Computed values

AlPSe3 (R-3) | LDA | near-Fermi-level density of states (DOS, window half-width ≈ 0.2 eV): 0.574 states/eV per atom
PtAuHg2Ge2 (R-3m) | PBE | average volume per atom: 22.3 Å³ per atom
Ta2NbSe2Te4 (Cm) | optB88-vdW | ΔEf: -0.52 eV per atom
GaAl4Sb5 (Imm2), +1.5% biaxial strain in the (100) plane | HSE06@PBE (remark: doubtful: the k-mesh, or the interpolation on it, may be too coarse) | calculated band gap Eg: 1.43 eV [measured: Al0.8Ga0.2Sb (alloy, F-43m): band gap 1.49 eV (300 K, cast ingot, p-type 8.6e17 to 2.8e18 cm-3, optical)]
ZrSSe, nanosheet, lattice fixed to that of TiSSe | r2SCAN | near-Fermi-level density of states (DOS, window half-width ≈ 0.2 eV): 0.225 states/eV per atom
YLuTa2O8 (P2), biaxially strained by +2.4% in the (010) plane, cell otherwise fixed | HSE06@PBE | calculated band gap Eg: 5.99 eV
gamma-magnesium orthogermanate, biaxially strained by +2% in the (110) plane, cell otherwise fixed | PBEsol | E_strain: 9.256 meV per atom | mean in-plane stress (negative in compression): 7.519 GPa
FePd (iron palladium) (Pm-3m) | SCAN (remark: not the ground state; doubtful: it includes the strain energy of another functional's geometry) | relative total energy (P63/mmc phase taken as zero): -18.44 meV per atom
Sb2Se2Te, nanosheet, +2.25% in-plane uniaxial strain perpendicular to the shortest lattice vector, other dimensions fixed | r²SCAN+D4 | ionization potential (IP): 5.70 eV
CuBiCl4 (C2/m) | optB88-vdW | calculated minimum direct band gap: 0.692 eV
ScAlN2 (C2/m) | r2SCAN (remark: doubtful: it includes the strain energy of another functional's geometry) | ΔEf: -1.74 eV per atom
TmFeNiSi3 (I4/mmm) | PBE | average volume per atom: 14.9 Å³ per atom